{"formula": "non-crystalline In-Zn oxide of metal composition In:Zn = 1:2", "case": "In atom (neighbours O at 2.12, 2.17, 2.18, 2.19 and 2.20 Å; nearest metal Zn at 2.87 Å; 2.19 Å from the defect) at an O vacancy (charge +1; the missing O was bonded to 3 In and 2 Zn; nearest metals Zn at 1.8 Å, In at 2.2 Å, In at 2.4 Å, Zn at 2.5 Å and In at 2.7 Å)", "xc": "LAK on r²SCAN geometries", "remark": "not checked against measurements; a learned potential made the glass; it may ionize in a larger cell; the isotropic part lacks core polarization; this form is never the stable one in HSE06", "Fermi contact term for ¹¹⁵In [MHz]": 940, "¹¹⁵In hyperfine coupling tensor principal component (smallest in magnitude) [MHz]": 892, "principal hyperfine parameter Aii of ¹¹⁵In (second largest in magnitude) [MHz]": 894, "¹¹⁵In HFCC (largest-magnitude principal component) [MHz]": 1033}
{"formula": "gas-phase reaction CH3CHCCCH2 → CH3CCCCH + H2", "xc": "r²SCAN-D4//PBE0-D3(BJ)", "remark": "not checked against measurements", "ΔH_rxn at 298 K [kJ/mol]": 147.4}
{"formula": "bare a-InGaZnO4", "case": "C atom (in C2H5S; bonded to 2 H, C and S) of reacted EtSH (split into C2H5S (on Zn) and H (on O)), 0.86 nm⁻² coverage", "xc": "r²SCAN ΔSCF on r²SCAN+rVV10 geometries", "remark": "its lab check passed, but had no case like this; one small patch, and a learned potential made the glass; other products may be lower", "C 1s XPS peak position on a binding-energy scale zeroed at the adsorbate-free surface's vacuum level and calibrated with one measured line [eV]": 291.10}
{"formula": "zinc-blende InP", "sg": "#216", "case": "Cr interstitial (Cr_i)", "xc": "r²SCAN+rVV10 with HSE06 band edges", "remark": "a lower state may be missing; a charge may not be stable", "zero-phonon line (ZPL) for electron capture at q = +2 [eV]": 1.24, "relaxation energy for electron capture in charge state +2 [eV]": 0.16, "average phonon energy for electron capture in charge state +2 [meV]": 32, "lower bound on the Huang–Rhys factor S for electron capture in charge state +2": 5.0, "classical NMP barrier (e⁻ capture, initial charge state +2) [eV]": 1.82, "full width at half maximum of the emission band at 300 K for electron capture at charge +2 [eV]": 0.23}
{"formula": "N_O defect in a-In-Ga-Zn-O with a cation ratio of In:Ga:Zn = 10:1:1", "case": "EF = EC, μ = ½E(N2) and ½E(O2), site with original d(O–Ga) = 1.83 Å, d(O–Zn) = 1.94 Å, d(O–In) = 2.13 Å", "xc": "HSE06", "remark": "a learned potential made the glass; not checked against measurements, and a related check on crystals missed; a single hole may be bound too weakly; one site in one model; may include the glass's own relaxation", "formation energy at charge 0 [eV]": 4.66}
{"formula": "Pt at the bcc Mo Σ9 (114)[1-10] symmetric tilt GB", "case": "substitutional at a Mo site 1.3 Å from the GB plane, one solute per 0.84 nm²", "xc": "r2SCAN", "remark": "this method missed its lab check", "segregation energy ΔE_seg from a bulk Mo substitutional site (negative if bound) [eV]": -1.03}
{"formula": "sphalerite-type GaN with Mg and Zr occupying 12.5% and 12.5% of the cation sublattice, respectively", "case": "no applied stress, one SQS realization with cell contents Ga36Mg6Zr6N48", "xc": "r2SCAN", "remark": "not checked against measurements", "energy relative to the wurtzite phase [meV per formula unit]": 19.6}
{"formula": "amorphous In_1Ga_1Zn_4O_x", "xc": "r2SCAN", "remark": "a learned potential made the glass", "share of O atoms that are 3-coordinate [%]": 29, "share of O atoms that are 4-coordinate [%]": 71}